Formula; Symmetry; System; Functional; Remark; Result
InGaZnO4 (amorphous); -; "O atom (bonded to 4 In; 3.52 Å from the defect) at interstitial H (charge +1; as a hydroxyl; nearest metals Ga at 2.4 Å, In at 2.5 Å, In at 2.7 Å, In at 2.9 Å and In at 3.0 Å)"; LAK on r2SCAN geometries; "such values missed their lab check; a learned potential made the glass"; nuclear quadrupole coupling constant C_Q of ¹⁷O -1.86 MHz
hydroxylated α-Al2O3(0001), with 15.3 bridging OH per nm²; -; "reaction O-H* + O-GaEt2* → (O)2GaEt* + C2H6 (later ligand exchange; following O-H* + GaEt3 → O-GaEt2* + C2H6; the grafted Ga is bonded to one O and one OH of the surface), 1.37 nm² cell"; RPBE//r2SCAN+rVV10; not checked against measurements; "ΔE to the non-interacting products (reaction energy) -1.05 eV; ΔE_rxn (separated products, best site found) -1.33 eV; E_rxn, adsorbed final state, no desorption -0.87 eV; E_des (product) -0.18 eV"
dissociation of adsorbed RuO2 into adsorbed RuO and O on CO-precovered Ru(0001) (3.9 CO per nm²); -; cell cross-section 1.02 nm^2; r2SCAN+rVV10//rev-vdW-DF2; the same calculation in rev-vdW-DF2 missed its lab check on clean surfaces' barriers; "activation barrier relative to the adsorbed reactant 0.50 eV; reverse Ea relative to isolated adsorbed products 1.17 eV"
the gas-phase dissociative ionization e⁻ + GeCl2(py) → GeCl(py) + Cl⁺ + 2 e⁻; -; py: pyridine; B2GP-PLYP-D3(BJ)//ωB97X-D3(BJ); not checked against measurements; thermochemical threshold at 0 K 16.94 eV
InF3(01-12); -; reaction In* + 3 F* + 2 C2H6(g) → In vacancy + InF(C2H5)2(g) + 2 HF(g) at a top In atom (originally bonded to 6 F), 1.17 nm² cell; rev-vdW-DF2//r2SCAN+rVV10; r2SCAN+rVV10 missed its lab check on which materials etch; overall reaction energy per atom removed 5.58 eV
gas-phase ion-pair formation e⁻ + SnMe3(SMe) → SnMe2(SMe)⁺ + CH3⁻ + e⁻; -; -; PBE0-D3(BJ)//ωB97X-D3(BJ); not checked against measurements; thermochemical threshold at 0 K 9.15 eV
Ni1 Si2; Fm-3m; randomly placed interstitial O atoms, N_defects/N_sites = 12.1/100; PBEsol; "many defects may have changed form on relaxing; not fully relaxed"; "RMS atomic displacement from lattice sites 0.34 Å; largest principal strain against the perfect crystal at equal volume (in any cell, uncertain by up to 2 points) 2.4 %; average interstitial–Si coordination number 2; average interstitial–Ni coordination number 1"
Hf1 O2; -; recoiling O atom, monoclinic baddeleyite structure, axes a < b < c, β = 99°, bonded to 4 Hf, 192-atom cell at 0 K, kicked along [0.99 -1 -0.94], 71° from pointing at a bonded neighbour, on a line that passes 0.1 Å from the O atom 3.6 Å ahead, one trajectory after a recoil of 14.3 eV; RPBE on r2SCAN geometries; not checked against measurements; total formation energy of the relaxed residual defects 4.90 eV
bare tungsten(110); -; "reaction HfCp(NMe2)3 → Hf(C5H5)(NMe2)2* + NMe2* (HfCp(NMe2)3 = (cyclopentadienyl)tris(dimethylamido)hafnium) at a full inhibitor layer of acetylacetone (enol) (bound by Hacac → C5H7O2* + ½ H2; 2.7 per nm²), at a gas pressure of 10 Pa, in a 1.48 nm² simulation cell"; transition-state theory on optB88-vdW//r2SCAN+rVV10; "not checked against measurements; from a constrained structure, not a true saddle; with estimated vibrations"; decadic logarithm of the rate coefficient in s⁻¹ for reaction out of the adsorbed state at 250 °C -49.5
one Ru atom on substrate-free graphene with a V6 hole (one C6 ring removed) and one F attached to each of its 6 rim atoms; -; -; r2SCAN+rVV10; "this method missed its lab check; the highest hop lies on one face, not in the crossing"; "penetration transition-state energy vs. free atom -0.38 eV; energy of the penetration transition state referenced to bulk Ru 6.29 eV; energy change from an adatom on the pristine sheet to the transition state for crossing the sheet 1.06 eV"
Hf1 O4 Zr1; Pc; O–H defect pair (O_i–H_i), polar orthorhombic phase, Hf and Zr in alternate (001) planes, charge -1, on the O site with 2 Hf at 2.04 to 2.14 Å and 1 Zr at 2.17 Å, atom: O with 1 H at 0.98 Å, 1 Hf at 2.13 Å, 2 Zr at 2.24 to 2.34 Å and 5 O at 2.35 to 2.75 Å, part of the defect; r2SCAN ΔSCF; such values missed their lab check; "O 1s binding energy minus its site-averaged value in the defect-free lattice 0.93 eV; O 1s initial-state CLS vs. site-averaged O in the defect-free host 0.37 eV; final-state contribution to the O 1s core-level shift relative to the average over O sites in the perfect crystal 0.56 eV"
MoCp(CO)2(NO) adsorbed on Mo(110) precovered with 11.4 O per nm²; -; cell cross-section 1.75 nm^2; rev-vdW-DF2; "this method missed its lab check on clean surfaces; the layer rearranges into a higher form than its reference, and a lower one may exist; the layer has a lower arrangement that the search missed"; adsorption energy E_ads (negative = bound) -3.02 eV